## unsupported (100) nanosheet comprising 6 cationic layers of orthorhombic Pca21-ZrO2, polarization along the c axis, 1×2 cell, bare, 1 Zr replaced by Hf per 51 Å² cell, dopants in the second cation layer
PBEsol on r2SCAN+rVV10 geometries results
remark: not checked against measurements; the doped film is only metastable
solution energy (taking up monoclinic HfO2 and giving off monoclinic ZrO2): 0.033 eV per Hf
E_vac offset change vs. undoped film (dopant-side face − far face): -0.02 eV